Computed values

Calculations on the yttrium–thallium neutral-atom pair in isolation (pair energy minus the sum of the isolated-atom energies, lowest state found) with scalar-relativistic ωB97M-V (remark: not checked against measurements) yield a pair interaction energy at an interatomic distance of 0.8 Å of 715.0 eV, a pair interaction energy at an interatomic distance of 0.9 Å of 439.3 eV and a pair interaction energy at an interatomic distance of 1 Å of 277.4 eV.